Q: What does HISS give for V<sub>4</sub>GaGe (P4/mmm, #123)?
A: The calculated energy gap is 0.00 eV.

Q: What does HSE06 give for a (11-20)-oriented film of Pd<sub>2</sub>AsTe (about 8 Å thick, with Se for the outermost Te)?
A: The calculated energy gap is 0.00 eV.

Q: What does HSE06 give for a (110)-oriented film of MgPd<sub>2</sub>Cu (about 11 Å thick, with Al for the outermost Cu)?
A: The calculated energy gap is 0.00 eV.

Q: What does LDA give for a sheet of FeC6Sn2N6 (P-3) (2 layers)?
A: The calculated energy gap is 3.59 eV.